{"formula": "hafnium vanadium germanide (HfVGe)", "sg": "P4/nmm", "case": "(001) surface plane, t_film = 14.4 Å", "xc": "DFT-LDA", "remark": "doubtful: it includes the strain energy of another functional's geometry", "surface energy σ [J m-2]": 2.46}
{"formula": "hafnium niobium titanium carbide (HfNbTi2C4)", "sg": "Cm", "case": "(010) surface plane, t_film = 4.7 Å", "xc": "HSE", "remark": "doubtful: it includes the strain energy of another functional's geometry", "surface energy σ [J m-2]": 3.95}
{"formula": "intermetallic NbGa(001) surface", "sg": "I4_1/amd", "case": "t_film = 9.8 Å", "xc": "r²SCAN", "surface energy σ [J m-2]": 2.11}
{"formula": "intermetallic Sc4Co(101) surface", "sg": "I4/m", "case": "t_film = 5.9 Å", "xc": "r²SCAN", "surface energy σ [J m-2]": 1.12}
{"formula": "palladium nickel antimonide (PdNiSb)", "sg": "F-43m", "case": "(110) surface plane, t_film = 6.2 Å", "xc": "DFT-LDA", "remark": "doubtful: it includes the strain energy of another functional's geometry", "surface energy σ [J m-2]": 1.38}
{"formula": "In3NP2", "sg": "Imm2", "case": "(100) surface, 7.9 Å film", "xc": "GGA-PBEsol", "surface energy σ [J m-2]": 0.72}
{"formula": "intermetallic Mg5Pt3(101) surface", "sg": "I4/mcm", "case": "t_film = 7.0 Å", "xc": "N12", "remark": "doubtful: it includes the strain energy of another functional's geometry", "surface energy σ [J m-2]": 1.23}
{"formula": "intermetallic ZrPd2Cu(001) surface", "sg": "Pmmn", "case": "t_film = 9.7 Å", "xc": "MACE-MPA-0 (machine-learned potential)", "surface energy σ [J m-2]": 1.69}
{"formula": "intermetallic MnCo2Al3(110) surface", "sg": "P4/mmm", "case": "t_film = 4.0 Å", "xc": "HSE12s", "remark": "doubtful: it includes the strain energy of another functional's geometry", "surface energy σ [J m-2]": 1.06}
{"formula": "zirconium nickel boride (ZrNi5B2)", "sg": "Immm", "case": "(010) surface plane, t_film = 15.2 Å", "xc": "r²SCAN", "surface energy σ [J m-2]": 2.61}
{"formula": "MnP-type NiSi(001) surface", "sg": "Pnma", "case": "t_film = 13.8 Å", "xc": "GGA-PBEsol", "surface energy σ [J m-2]": 2.12}
{"formula": "alpha-cristobalite SiO2(001) surface", "case": "t_film = 7.0 Å", "xc": "GGA-PBEsol", "surface energy σ [J m-2]": 2.06, "observed": "SiO2 (amorphous): mean surface energy 0.259 J/m² (296 K, surface enthalpy, dried precipitated silica gel, heat of solution calorimetry)"}
{"formula": "manganese aluminum silicide (MnAlSi)", "sg": "Pnma", "case": "(010) surface plane, t_film = 6.0 Å", "xc": "GGA-PBEsol", "surface energy σ [J m-2]": 2.67}
{"formula": "CsGaBr4", "sg": "Pnma", "case": "(100) surface, 12.2 Å film", "xc": "r²SCAN", "surface energy σ [J m-2]": 0.09}
{"formula": "hafnium palladium silicide (HfPdSi)", "sg": "P-62m", "case": "(10-10) surface plane, t_film = 7.6 Å", "xc": "HISS", "remark": "doubtful: it includes the strain energy of another functional's geometry", "surface energy σ [J m-2]": 2.12}
{"formula": "intermetallic Y5NiAu4(101) surface", "sg": "P4/mmm", "case": "t_film = 13.8 Å", "xc": "GGA-PBEsol", "surface energy σ [J m-2]": 1.27}
{"formula": "intermetallic Mg2Pd3Sn3(10-11) surface", "sg": "P6_3/mcm", "case": "t_film = 10.9 Å", "xc": "HSE", "remark": "doubtful: it includes the strain energy of another functional's geometry", "surface energy σ [J m-2]": 0.72}
{"formula": "intermetallic Sr3MgIn2(110) surface", "sg": "P4/mmm", "case": "t_film = 11.5 Å", "xc": "r2SCAN+SOC", "remark": "doubtful: it includes the strain energy of another functional's geometry", "surface energy σ [J m-2]": 0.55}
{"formula": "yttrium copper silicide (YCuSi3)", "sg": "P2/m", "case": "(100) surface plane, t_film = 7.9 Å", "xc": "GGA-PBEsol", "surface energy σ [J m-2]": 1.39}
{"formula": "calcium nickel phosphide (CaNi2P4)", "sg": "Fddd", "case": "(100) surface plane, t_film = 3.8 Å", "xc": "r²SCAN", "surface energy σ [J m-2]": 0.83}
{"formula": "Na3CoO2", "sg": "P42/mnm", "case": "(100) surface, 13.9 Å film", "xc": "DFT-LDA", "remark": "doubtful: it includes the strain energy of another functional's geometry", "surface energy σ [J m-2]": 0.61}
{"formula": "Cd3ZnS4", "sg": "R3m", "case": "(11-20) surface, 10.1 Å film", "xc": "GGA-PBEsol", "surface energy σ [J m-2]": 0.40}
{"formula": "sodium lithium iodide (Na4LiI5)", "sg": "Immm", "case": "(100) surface plane, t_film = 6.7 Å", "xc": "r²SCAN", "surface energy σ [J m-2]": 0.25}
{"formula": "lead hafnium oxide (PbHfO3)", "sg": "P2_1/m", "case": "(010) surface plane, t_film = 8.6 Å", "xc": "r²SCAN", "surface energy σ [J m-2]": 0.87}